DFT results

[r²SCAN] Ga2GeLi2O8Ti(001) surface (P2221) (remark: may be polar): surface formation energy = 1.4 J/m^2
[r²SCAN+rVV10] B2AsP (P-4m2): ρ = 4.21 g/cm^3, E_hull (compound itself excluded from the hull) = 23 meV per atom, cohesive energy per atom = 5.08 eV/atom
[GGA-PBEsol] Ac2NTe (P4/nmm): V/N = 28 Å^3/atom
[r²SCAN+rVV10] ScSnS2Br (Pnma): V/N = 24 Å^3/atom
[r²SCAN] CoGaGe3Ni3 (Pm): V/N = 13 Å^3/atom
[r²SCAN] IrMo2O6 (P42/mnm): ρ = 8.09 g/cm^3, cohesive energy per atom = 5.64 eV/atom, total density of states (TDOS) at EF = 0.224 per eV per atom
[r²SCAN] Ba3Ir4O24RbSr4Ta4 (P-43m) (remark: the magnetic order is undecided): net magnetic moment μ = 0.0 μB per atom
[HSE] Na12Nb4O15(O2) (P1): E_form = -2.2 eV/atom
[r²SCAN] Ga2MgN4Si(102) surface (I-42m): surface formation energy = 2.2 J/m^2
[r²SCAN] AsCu3S2Se2(210) surface (C2): surface formation energy = 0.3 J/m^2
[r²SCAN] Na2NiCuAl4Si2 (I4/mmm): E_form = -0.2 eV/atom
[the study of a defect (r²SCAN, against HSE06's band edges, with one trapped carrier's self-interaction removed)] Na6Mg2Al2HfSnO12 (C2), F on O's site: E_form (mid-gap Fermi level, growth conditions favoring the defect) = 0.41 eV
[r²SCAN] clinopyroxene CaGe2O6Zn (C2/c): G = 50 GPa, elastic modulus = 130 GPa
[HSE] Hf2O6Ti (Pbca): calculated minimum direct band gap = 4.30 eV
[the Bethe-Salpeter equation (on r²SCAN's bands, from HSE06's gap)] lithium niobite (LiNbO2), gap: HSE06: first bright exciton energy (based on the HSE06 gap) = 2.22 eV
[r²SCAN] Be2C2Si (P-4m2): bulk elastic modulus = 216 GPa
[r²SCAN] BiC3Ti4 (C2/m): elongation ratio of the Wulff shape = 1.1, Wulff shape flatness = 23.84, Wulff area fraction of the main facet family = 93 %, particle sphericity from the Wulff construction = 0.26
[r²SCAN+rVV10] TlAlW2O8 (P-3m1): bulk elastic modulus = 51 GPa
[r²SCAN] HfMnN (P21/m), neutral vacant N site (Va_N), N-rich: defect formation energy = 3.8 eV
[r²SCAN] Ni3Cu (I4/mmm): ρ = 9.29 g/cm^3, E_hull (compound itself excluded from the hull) = 41 meV per atom, cohesive energy per atom = 4.42 eV/atom, total density of states (TDOS) at EF = 0.84 per eV per atom
[band alignment (HSE06, as a correction to r²SCAN+rVV10)] AsIZn2(011) surface (Pna21), against: water: CBM energy above the H⁺/H₂ level at pH 7 (HSE06) = 0.63 eV, depth of the valence band edge below the water oxidation level at pH 7 with the HSE06 hybrid functional = 0.45 eV, lower of the HER and OER driving forces at pH 7 for the most stable facet (HSE06) = 0.45 eV
[BEEF-vdW, on RPBE's structures] RbZn2VMoO8 (P21/c), (20-1) surface (remark: relaxed again to a volume 14% larger than its try's): E_ads of H2O (BEEF-vdW) = -0.55 eV, E_ads of NH3 (BEEF-vdW) = -0.84 eV, ΔΔE_ads(H2O − NH3) calculated with BEEF-vdW = 0.29 eV
[r²SCAN] CuGeAsSe (R3m), neutral Se vacancy: vacancy-induced change in total magnetic moment = 0.00 Bohr magnetons
[r²SCAN+rVV10] Ca2CuSbTe (P63/mmc): net magnetic moment μ = 0.0 μB per atom